With OrbMol (a learned potential, on PBE0 structures), we obtain for the reaction of HF with H2FSi-OCH3 an Ea of 0.411 eV and an E_rxn of -0.311 eV.